DFT results

Crystal	Case	Theory	Remark	¹⁷O quadrupolar coupling constant C_Q [MHz]	Quadrupolar asymmetry
amorphous InGaZnO4	O atom (bonded to 3 Ga; 3.10 Å from the defect) at interstitial H (charge -1; as H on metal; nearest metals Ga at 1.8 Å, In at 2.0 Å, Ga at 2.9 Å, In at 2.9 Å and In at 3.0 Å)	r2SCAN meta-GGA	such values missed their lab check; a learned potential made the glass; usually not the lowest form at this charge	3.68	0.37